First-principles data

Compound; Symmetry; System; Method; Remark; Mean electron mass [electron masses]; measured
C₅H₄N₂S₂; P2₁/m; -; r2SCAN+D3(BJ); -; 1.40; -
K₄AuI₂Cl; Imma; -; BEEF-vdW; -; 0.84; -
BaIn₂Te₄; I422; -; HSE06; -; 0.25; -
Mg₂Zn₂Se₃Te; C2; -; PBEsol; -; 0.14; -
wurtzite CdS; -; uniaxial strain ∥ [11̄00]: +1%; HSE06; -; 0.17; unstrained CdS (P63mc): electron mass 0.2 m_e (at Γ)
WO3; P-421m; -1.6% uniaxial strain along [001]; PBEsol; doubtful; 0.37; unstrained WO3 (P21/c): electron mass 0.9 m_e (298 K, approximate value)
BaZnC₂O₆; R3̄m; -; HSE06; -; 0.64; -
NaLiSc₂S₄; P3m1; biaxially strained by -1.5% in the (0001) plane; r2SCAN; -; 0.78; -
NaAg₃HfTe₄; P4̄3m; uniaxial strain ∥ [001]: +1.6%; AK13; -; 1.74; -
Ga₆PAs₅; C2; -; MVS; doubtful; 0.39; -
Rb2GeBr2I2; I4/mmm; -; r2SCAN; -; 0.19; -
Sc₂O₃; Pbca; -; r2SCAN; -; 2.55; -